Ge-IV, (1 1 0)-oriented surface, d_slab = 7.4 Å, hydrogen termination
functional: DFT (PBE)
remark: doubtful: it includes the strain energy of another functional's geometry
surface energy relative to the bulk and H2 molecules: 0.225 J/m²

zinc-blende GeSi (space group F-43m), (1 1 0)-oriented surface, d_slab = 9.9 Å, hydrogen termination
functional: PW91
remark: doubtful: it includes the strain energy of another functional's geometry
surface energy relative to the bulk and H2 molecules: 0.105 J/m²

2H-CSi (space group P6_3mc), (10-10)-oriented surface, d_slab = 5.4 Å, hydrogen termination
functional: DFT (PBE)
surface energy relative to the bulk and H2 molecules: -0.048 J/m²

c-Si, (1 1 1)-oriented surface, d_slab = 12.6 Å, hydrogen termination
functional: DFT (PBEsol)
surface energy relative to the bulk and H2 molecules: 0.161 J/m²